When orthorhombic Al1 Co8 Ir4 Ta1 Ti2 (space group Fmm2) is calculated with PBEsol, the formation enthalpy is -0.40 eV per atom. We ran HSE06 on cubic Al4 Cd1 Y1 (space group F-43m) (remark: doubtful: it includes the strain energy of another functional's geometry) and found that its formation enthalpy is -0.17 eV per atom. When monoclinic Cd2 Nb2 O7 (space group C2/m) is calculated with MACE-MPA-0 (machine-learned potential), the formation enthalpy is -2.19 eV per atom. When tetragonal Ba1 Co1 Cu1 Lu1 O5 (space group P4mm) is calculated with PBEsol (remark: doubtful), the formation enthalpy is -2.07 eV per atom. When orthorhombic Ge1 Pt1 Si1 (space group Imma) is calculated with MACE-MPA-0 (machine-learned potential), the formation enthalpy is -0.37 eV per atom. When hexagonal C2 Pb1 Ta4 Zn1 (space group P-6m2) is calculated with r2SCAN, the formation enthalpy is -0.32 eV per atom. When trigonal B2 Ca1 F2 O3 (space group P31m) is calculated with HSE06, the formation enthalpy is -3.05 eV per atom. When NiAu2CuIn2 (space group P3m1) is calculated with PBEsol, the formation enthalpy is -0.05 eV per atom. We ran HSE06 on orthorhombic Ba1 Bi2 Sn1 (space group Cmcm) (remark: doubtful: it includes the strain energy of another functional's geometry) and found that its formation enthalpy is -0.45 eV per atom. When orthorhombic Fe2 Mn1 Ni4 (space group Imm2) is calculated with PBEsol (remark: doubtful), the formation enthalpy is -0.02 eV per atom. When monoclinic Rb1 Se2 Ti1 (space group C2/c) is calculated with vdW-DF-C09 (remark: doubtful: it includes the strain energy of another functional's geometry), the formation enthalpy is -1.25 eV per atom. When tetragonal Pb4 Se1 Sn1 Te4 (space group I4/mmm) is calculated with LDA (remark: doubtful: it includes the strain energy of another functional's geometry), the formation enthalpy is -0.37 eV per atom.